Simulation summary

a slab model of the monoclinic HfO2 (001) surface (P21/c, free-standing, 6 cation layers) (2×1 cell, bare, doped with 1 Be for Hf and 1 O vacancy per 53 Å² cell, dopants in the outermost cation layer) was studied in r2SCAN on r2SCAN+rVV10 geometries (remark: the same calculation in r2SCAN+rVV10 missed its lab check; the doped film is only metastable with the dopants in the middle), where its E_seg(Be) vs. slab center, negative means segregation is favored equals -2.329 eV per Be.
Within one-shot HSE06 on r2SCAN+rVV10 orbitals and geometries, a free-standing (100) film of 6 cation layers cut from polar orthorhombic (Pca21) ZrO2 (polar axis c, 1×2 cell, bare, doped with 1 Be for Zr and 1 O vacancy per 51 Å² cell, dopants in the outermost cation layer) (remark: the same calculation in r2SCAN+rVV10 missed its lab check; the doped film is only metastable with the dopants in the middle; includes a rearrangement of a face with the dopants in the middle) is found to have an E_seg(Be) vs. slab center, negative means segregation is favored of -1.778 eV per Be.
a free-standing TiO2(110) thin film (rutile, P42/mnm, 6 cation layers) (2×1 cell, bare, doped with 1 Be for Ti and 1 O vacancy per 38 Å² cell, dopants in the second cation layer) was studied in one-shot HSE06 on r2SCAN+rVV10 orbitals and geometries (remark: the same calculation in r2SCAN+rVV10 missed its lab check), where its E_seg(Be) vs. slab center, negative means segregation is favored equals 0.258 eV per Be.